DFT results

1. Ag5AlF8 (space group I-4, no. 82): r²SCAN Vzz at the Al nucleus -0.186 ×10²¹ V/m², asymmetry parameter η of the Al EFG tensor 0.00, absolute value of the nuclear quadrupole coupling constant of aluminum 0.659 MHz, highest pure quadrupole resonance frequency of aluminum 0.198 MHz
2. Ni8Pt2Sn (space group C2/m, no. 12): r²SCAN Vzz at the Sn nucleus -1.47 ×10²¹ V/m², asymmetry parameter η of the Sn EFG tensor 0.89
3. Ba6P2I3Br (space group C2/m): r2SCAN+rVV10 Vzz at the P nucleus 0.54 ×10²¹ V/m², asymmetry parameter η of the P EFG tensor 0.04, Vzz at the Br nucleus 0.85 ×10²¹ V/m², asymmetry parameter η of the Br EFG tensor 0.10, absolute value of the nuclear quadrupole coupling constant of bromine 6.35 MHz, highest pure quadrupole resonance frequency of bromine 3.18 MHz
4. TiRhZn6 (space group P-6m2, no. 187): r²SCAN Vzz at the Ti nucleus 3.53 ×10²¹ V/m², asymmetry parameter η of the Ti EFG tensor 0.00, absolute value of the nuclear quadrupole coupling constant of titanium 21.1 MHz, highest pure quadrupole resonance frequency of titanium 4.52 MHz, Vzz at the Rh nucleus -0.92 ×10²¹ V/m², asymmetry parameter η of the Rh EFG tensor 0.00